Calculated properties

- Tl$_2$VF$_6$ (space group C2/m): r²SCAN+U F 2p orbital occupancy per atom 5.5, occupied F 2p band centre relative to the VBM -4.13 eV
- Ca$_2$ZnO$_3$ (space group Immm): r2SCAN Zn 3d orbital occupancy per atom 10, occupied Zn 3d band centre relative to the VBM -4.63 eV, O 2p orbital occupancy per atom 5.4, occupied O 2p band centre relative to the VBM -1.47 eV
- RbAl(NH$_2$)$_4$ (space group P4/n): r²SCAN+rVV10 H 1s orbital occupancy per atom 0.4, occupied H 1s band centre relative to the VBM -5.90 eV
- YbOsO$_3$ (space group Cmcm): r2SCAN Yb 5d orbital occupancy per atom 1.1, occupied Yb 5d band centre relative to E$_F$ -5.63 eV, Yb 4f orbital occupancy per atom 13.4, occupied Yb 4f band centre relative to E$_F$ -1.14 eV, Os 5d orbital occupancy per atom 5.9, occupied Os 5d band centre relative to E$_F$ -3.49 eV